Simulation summary

Calculations on neutral Li at an interstitial site in Cs2RbFeF6 (Fm-3m) (30-atom supercell) with GGA-PBEsol yield a total spin magnetic moment of the cell of 14 μ_B and a largest local magnetic moment (spin contribution) of 3.916 μ_B.
With PET-OMAD-S (machine-learned potential), we obtain for Li6AsPS2Se6 (Cm) a polycrystalline transverse sound velocity of 1.644 km/s and an elastic Debye temperature θD of 196.8 K.
With r2SCAN+rVV10, we obtain for a sheet of ZrTe (P4/nmm) (2 layers) a cleavage energy Ecl of 0.55 J/m².
With GGA-PBEsol, we obtain for Fe2Co2Pd (I4/mmm) an elastic constant C13 of 190.2 GPa, an elastic constant C33 of 257.1 GPa, an elastic constant C44 of 137.4 GPa, a largest local magnetic moment (spin contribution) of 2.568 μ_B, a Voigt-Reuss-Hill Poisson ratio ν_VRH of 0.319 and a polycrystalline longitudinal sound velocity of 5.837 km/s.
Calculations on Mo substituting for Ti in Ti2TaMn (P4/mmm) (1 in 16) with HSE yield a ΔE_sub of 0.35 eV.
Experiment gives Mg0.5Zn0.5O (alloy) a band gap of 4.5 eV (film, metastable solid solution). With DFT-LDA, we obtain for the (100) facet of ordered Mg0.5Zn0.5O (P-4m2) (8.1 Å thick) a calculated band gap Eg of 1.82 eV.
With SevenNet-l3i5 (machine-learned potential), we obtain for CsClF6 (R-3) a polycrystalline shear modulus in the Voigt-Reuss-Hill approximation of 5.03 GPa, an isotropic Young's modulus in the Voigt–Reuss–Hill (VRH) scheme of 13.21 GPa, an elastic constant C11 of 14.73 GPa, an elastic constant C12 of 6.95 GPa, an elastic constant C13 of 9.23 GPa and an elastic constant C33 of 36.73 GPa.
With PET-OMat-S (machine-learned potential), we obtain for La3Au3Al5Ga (Cm) a polycrystalline transverse sound velocity of 2.321 km/s and an elastic Debye temperature θD of 271.5 K.
With r2SCAN+rVV10, we obtain for the (001) facet of Pb2O3 (P2_1/c) (10.8 Å thick) a specific surface energy of 0.93 J/m².
Calculations on a neutral In monovacancy in Au4In (C2/m) (30-atom supercell) with GGA-PBEsol yield a D(E) averaged from about 0.4 eV below to about 0.4 eV above EF of 0.329 states/eV per atom.
Calculations on Bi on the Zr site in orthorhombic SrZrO3 (Pnma) (1 out of 8) with optB88-vdW (remark: doubtful) yield a total spin magnetic moment of the cell of 0.024 μ_B and a largest local magnetic moment (spin contribution) of 0.004 μ_B.
Calculations on Hg2Zn3S5 (Cm) with GGA-PBEsol yield a lattice constant a of 6.777 Å, a b-axis lattice constant of 3.919 Å, a lattice constant c of 16.41 Å, a calculated density of 5.827 g/cc, a mean nearest-neighbour distance of 2.361 Å and an average distance between Hg and its 4 nearest neighbours of 2.509 Å.